Simulation summary

r²SCAN+U run on LiCeTiO4 (P4/nmm, #129) finished: spontaneous magnetization = 0.14 T
DFT (r2SCAN) run on BaSrAuIn (Amm2, #38) finished: CIE 1976 lightness = 75, CIELAB a* (+ red, − green) = 2, color parameter b* = 12, CIE 1976 a,b chroma = 12